According to ωB97M-V//ωB97X-D3(BJ), gaseous MnCp(CO)(OH2) (name: aqua(carbonyl)(cyclopentadienyl)manganese) (remark: a ground state's spin is unsure; spin-contaminated) has a ΔE for relaxation of the anion from the neutral geometry to a weakly bound fragment complex of -0.63 eV.